reaction Mo(N(CH3)2)4* → Mo(CH3NCH2)(N(CH3)2)3* + H* on Mo/N-terminated β-Mo2N(001) by harmonic transition-state theory on RPBE//rev-vdW-DF2 -> decadic logarithm of the forward rate coefficient in s⁻¹ at 200 °C 6.1, decadic logarithm of the forward rate coefficient in s⁻¹ at 300 °C 7.3, decadic logarithm of the forward rate coefficient in s⁻¹ at 400 °C 8.1, log₁₀(k_−1/s⁻¹), reverse step, per site with θ = 1 for each reacting adsorbate, T = 300 °C 3.6, log10 of the reaction probability per incident gas molecule at 300 °C -11.8
reaction Ni(CH2CHCH2)(Cp)* → Ni(Cp)* + CH2CHCH2* on Ni-terminated δ-Ni2Si(100) (axes b < a < c) by harmonic transition-state theory on rev-vdW-DF2 (remark: this method missed its lab check on barriers; the saddle is mainly another motion than the bond's breaking) -> decadic logarithm of the forward rate coefficient in s⁻¹ at 200 °C 11.0, decadic logarithm of the forward rate coefficient in s⁻¹ at 300 °C 11.3, decadic logarithm of the forward rate coefficient in s⁻¹ at 400 °C 11.6, log₁₀(k_−1/s⁻¹), reverse step, per site with θ = 1 for each reacting adsorbate, T = 300 °C 7.0, log10 of the reaction probability per incident gas molecule at 300 °C 0.0
reaction Ru(EtCp)(dmpd)* → Ru(dmpd)* + (EtCp)* on Ru(0001) precovered with 0.6 dmpd per nm², 1.59 nm² cell, dmpd: 2,4-dimethylpentadienyl by harmonic transition-state theory on rev-vdW-DF2 (remark: this method missed its lab check on clean surfaces' barriers; DFT didn't follow the whole path; the saddle is mainly another motion than the bond's breaking; may be too fast, as any rise to the separated fragments isn't counted) -> decadic logarithm of the forward rate coefficient in s⁻¹ at 200 °C 0.9, decadic logarithm of the forward rate coefficient in s⁻¹ at 300 °C 2.9, decadic logarithm of the forward rate coefficient in s⁻¹ at 400 °C 4.3
scission of surface-bound Mo(C6H6)(CO)3 into surface-bound Mo(CO)3 and C6H6 on Mo(110) by harmonic transition-state theory on rev-vdW-DF2 (remark: this method missed its lab check on barriers; it probably has a faster way to split; only an estimate, as no saddle converged) -> decadic logarithm of the forward rate coefficient in s⁻¹ at 200 °C 2.4, decadic logarithm of the forward rate coefficient in s⁻¹ at 300 °C 4.4, decadic logarithm of the forward rate coefficient in s⁻¹ at 400 °C 5.9, log₁₀(k_−1/s⁻¹), reverse step, per site with θ = 1 for each reacting adsorbate, T = 300 °C -3.6, log10 of the reaction probability per incident gas molecule at 300 °C 0.0
the reaction AlHCl* → AlCl* + H* on Rh(111) by harmonic transition-state theory on rev-vdW-DF2 (remark: this method missed its lab check on barriers; a bond is so stretched that an adsorbate may be little more than its pieces) -> decadic logarithm of the forward rate coefficient in s⁻¹ at 200 °C 13.0, decadic logarithm of the forward rate coefficient in s⁻¹ at 300 °C 13.1, decadic logarithm of the forward rate coefficient in s⁻¹ at 400 °C 13.1
the reaction SiClF* → SiCl* + F* on Si-terminated PtSi(011) (axes b < a < c) by harmonic transition-state theory on RPBE//rev-vdW-DF2 -> decadic logarithm of the forward rate coefficient in s⁻¹ at 200 °C 4.5, decadic logarithm of the forward rate coefficient in s⁻¹ at 300 °C 5.9, decadic logarithm of the forward rate coefficient in s⁻¹ at 400 °C 6.9, log₁₀(k_−1/s⁻¹), reverse step, per site with θ = 1 for each reacting adsorbate, T = 300 °C 2.2
surface reaction NH* + O* → OH* + N* on the Al/Sc-terminated Al3Sc(111) surface by harmonic transition-state theory on optB88-vdW//rev-vdW-DF2 (remark: the same calculation in rev-vdW-DF2 missed its lab check on barriers) -> log10 of the forward rate constant in site⁻¹ s⁻¹ at 200 °C and unit coverages -4.1, log10 of the forward rate constant in site⁻¹ s⁻¹ at 300 °C and unit coverages -1.1, log10 of the forward rate constant in site⁻¹ s⁻¹ at 400 °C and unit coverages 1.0, log₁₀(k_−1/s⁻¹), reverse step, per site with θ = 1 for each reacting adsorbate, T = 300 °C 12.0
Ti(CH3)_ads → Ti_ads + CH3_ads step on the Al-terminated Al3Ti(110) surface by harmonic transition-state theory on r2SCAN+rVV10//rev-vdW-DF2 (remark: the same calculation in rev-vdW-DF2 missed its lab check on barriers) -> decadic logarithm of the forward rate coefficient in s⁻¹ at 200 °C 3.0, decadic logarithm of the forward rate coefficient in s⁻¹ at 300 °C 4.7, decadic logarithm of the forward rate coefficient in s⁻¹ at 400 °C 6.0, log₁₀(k_−1/s⁻¹), reverse step, per site with θ = 1 for each reacting adsorbate, T = 300 °C 9.7